First-principles data

We ran r2SCAN+rVV10 on Si2Cl6 adsorbed on bare InP(110) (coverage 0.68 per nm², intact) (remark: at best metastable, as a reacted form is lower in r2SCAN+rVV10) and found that its shortest Cl(adsorbate)-In(surface) bond length is 2.77 Å, its shortest Si(adsorbate)-P(surface) bond length is 2.26 Å, its largest adsorption-induced change in Si-Cl bond length is 0.250 Å and its largest change in d(Si–Si) from the free to the adsorbed molecule is 0.106 Å.

We ran r2SCAN+rVV10 on ZnCl2 adsorbed on the hydroxylated bixbyite In2O3 (111) surface (3.4 bridging OH nm⁻²) (molecularly adsorbed at 0.56 per nm²) (remark: a bond of the surface opens) and found that its shortest Cl(adsorbate)-In(surface) bond length is 2.62 Å, its shortest Zn(adsorbate)-O(surface) bond length is 1.95 Å, its shortest O-H···Cl hydrogen bond length, from surface H to acceptor Cl is 2.37 Å and its largest adsorption-induced change in Zn-Cl bond length is 0.295 Å.